Calculated properties

Formula	Symmetry	Case	Theory	Remark	Result
Al(CH$_{3}$)ClI_ad → Al(CH$_{3}$)I_ad + Cl_ad on Al-terminated γ-TiAl (110)	-	-	rev-vdW-DF2	-	Al-Cl separation at the saddle point for the dissociating bond 3.28 angstrom; transition-state imaginary-mode wavenumber with immobile slab atoms, sign dropped 59 cm-1; net adsorbate charge at the transition state from Bader analysis -1.31 e; zero-point vibrational energy correction to the forward reaction barrier -0.01 eV
[Ba(H$_{2}$O)$_{9}$]²⁺ + NH$_{3}$ ⇌ [Ba(NH$_{3}$)(H$_{2}$O)$_{8}$]²⁺ + H$_{2}$O in water	-	-	PBE0-D3(BJ)/SMD//B3LYP-D4 with no outer waters	the same calculation in ωB97M-V/SMD missed its lab check; the method's mean absolute error on like measurements is 8.8 log units	base-10 logarithm of the binding constant K at 25 °C -0.7
alpha-Al$_{2}$O$_{3}$	R$\bar{3}$c, no. 167	oxygen interstitial neighboring aluminum-site silicon, charge -1, atom: Al with 7 O at 1.82 to 2.36 Å, 2.0 Å from the defect	PBEsol ΔSCF on r²SCAN geometries	such values missed their lab check, which had only other elements	Al 2p core-level shift (CLS) referenced to the ideal bulk crystal -0.29 eV
unsupported 6-cation-layer slab model of the rutile (P42/mnm) TiO$_{2}$ (101) surface	-	2×1 surface unit cell, area 50 Å², NH$_{3}$ adsorbed on both sides, 2 on each	r²SCAN+rVV10	not checked against measurements; these methods wrongly put other TiO2 phases below rutile	0 K formation energy E$_{f}$ relative to bulk rutile (P42/mnm) and NH$_{3}$(g) 139.0 meV per cation
anatase TiO2	-	(001) film clamped to the lattice of LaNiO3, space group I41/amd	DD-PBE0 on r²SCAN+rVV10 geometries	not checked against measurements	theoretical bandgap 3.41 eV
ScAl$_{3}$	Pm$\bar{3}$m, no. 221	tungsten diffusion by exchange with a vacancy, replacing aluminum, paired with a vacancy on the Al sublattice, rich limits from elemental solids or vacancy formation energy falling to zero, secondary compounds ignored	optB86b-vdW on r²SCAN geometries	the same calculation in r2SCAN missed its lab check; diffusion in real samples may be far faster	diffusion activation energy at the equilibrium vacancy concentration under Al-rich conditions 3.47 eV; diffusion activation energy at the equilibrium vacancy concentration under Sc-rich conditions 2.83 eV
glassy InGaZnO$_{4}$	-	Zn atom (neighbours O at 1.92, 2.00 and 2.01 Å; H at 1.75 Å; nearest metal In at 2.96 Å; 1.75 Å from the defect) at interstitial H (charge -1; as H on metal; nearest metals Zn at 1.7 Å, In at 2.1 Å, Zn at 2.9 Å, Ga at 3.0 Å and In at 3.2 Å)	LAK on r²SCAN geometries	such values missed their lab check; a learned potential made the glass; usually not the lowest form at this charge; includes a lasting rearrangement of the glass; the sign means little, as η is near 1	⁶⁷Zn C_Q 27.4 MHz; electric field gradient asymmetry parameter 0.97
sulfur–lutetium neutral-atom pair in isolation	-	lowest state found, head-on (180° c.m. scattering), c.m. energies	scalar-relativistic CCSD(T)	not checked against measurements	distance of closest approach at 1 eV 1.724 angstrom; distance of closest approach at 3 eV 1.668 angstrom; distance of closest approach at 10 eV 1.531 angstrom; distance of closest approach at 30 eV 1.315 angstrom; distance of closest approach at 300 eV 0.807 angstrom; distance of closest approach at 1000 eV 0.574 angstrom